compound & case & method & remark & result \\
\hline
α-cristobalite SiO2(101) with 4.9 single silanols per nm² & band of the umbrella of CH3 bonded to Al (2 modes per cell) at the reacting site after the step Hf-O-H* + AlMe3 → Hf-O-AlMe2* + CH4 (earlier: HfCl4 binds at O-H and loses Cl as HCl, then H2O replaces the grafted group's Cl with OH, releasing HCl (three times)), 1.6 nm² cell & r2SCAN+rVV10 & such values missed their lab check in r2SCAN+rVV10; the product may have lower forms & minimum harmonic wavenumber among the band's modes 1186 cm⁻¹; harmonic frequency ω of the band's highest-frequency mode 1213 cm⁻¹; band position in the harmonic approximation with the electric vector perpendicular to the surface 1206 cm⁻¹; harmonic IR band position for light polarized parallel to the surface 1189 cm⁻¹ \\
β-Si$_{3}$N$_{4}$(0001) with surface densities of 6.0 nm⁻² for NH$_{2}$ and 6.0 nm⁻² for NH & band of the C-H stretch of CH2 bonded to C and N (mixed with the symmetric C-H stretch of CH3 bonded to N; the lower in wavenumber of 2 such; 2 modes per cell) at the reacting site before the step N-Hf(NH2)(NEtMe)2* + NH3 → N-Hf(NH2)2(NEtMe)* + HNEtMe (earlier: Hf(NEtMe)4 binds at N-H and loses NEtMe as HNEtMe, then NH3 replaces the grafted group's NEtMe with NH2, releasing HNEtMe), 1.5 nm² cell & r2SCAN+rVV10 & such values missed their lab check in r2SCAN+rVV10 & minimum harmonic wavenumber among the band's modes 2904 cm⁻¹; harmonic frequency ω of the band's highest-frequency mode 2912 cm⁻¹ \\